Simulation summary

Task: estimate the r²SCAN on HSE06 geometries result for the (Ca_Al + N_O) complex in corundum (Al2O3) (charge +1, spin 1/2, about C1 symmetry, nucleus: Ca with 5 O at 2.09 to 2.50 Å and 1 N at 2.40 Å, part of the defect, 2.4 Å from the atom with the most spin) (remark: this charge is never the stable one; the isotropic part lacks core polarization).
Answer: A_iso(⁴³Ca) 1.47 MHz and anisotropic ⁴³Ca hyperfine constant b (A∥ = a + 2b) -0.20 MHz